Computed values

[r2SCAN+rVV10] C18H28MnN6O2S2 (P-1): avg. Bader charge (N) = -1.37 e, avg. Bader charge (H) = 0.09 e, avg. Bader charge (Mn) = 1.57 e, avg. Bader charge (C) = 0.35 e, avg. Bader charge (O) = -1.19 e, avg. Bader charge (S) = 0.14 e
[r²SCAN] rhombohedral F6GaSr (R-3m): avg. Bader charge (Sr) = 1.78 e, avg. Bader charge (Ga) = 2.20 e, avg. Bader charge (F) = -0.66 e
[r²SCAN] Y4ScIn (P21/m): avg. Bader charge (Y) = 0.66 e, avg. Bader charge (Sc) = -0.35 e, avg. Bader charge (In) = -2.27 e
[r2SCAN+rVV10] orthorhombic C8H5F6NO4S2 (Fdd2): avg. Bader charge (C) = 0.51 e, avg. Bader charge (H) = 0.09 e, avg. Bader charge (O) = -1.33 e, avg. Bader charge (N) = -1.47 e, avg. Bader charge (S) = 3.14 e, avg. Bader charge (F) = -0.66 e
[r²SCAN] hexagonal BaPtS3 (P63/mmc): avg. Bader charge (Ba) = 1.57 e, avg. Bader charge (Pt) = 0.53 e, avg. Bader charge (S) = -0.70 e
[r²SCAN] orthorhombic B4ReU (Pbam): avg. Bader charge (U) = 1.69 e, avg. Bader charge (Re) = 0.31 e, avg. Bader charge (B) = -0.50 e
[r²SCAN] orthorhombic CeP2Pt4 (Pnma): avg. Bader charge (Ce) = 1.71 e, avg. Bader charge (Pt) = -0.43 e, avg. Bader charge (P) = 0.00 e
[r2SCAN+rVV10] triclinic C17H13Cl2NO4 (P-1): avg. Bader charge (C) = 0.29 e, avg. Bader charge (H) = 0.12 e, avg. Bader charge (O) = -1.17 e, avg. Bader charge (N) = -1.33 e, avg. Bader charge (Cl) = -0.23 e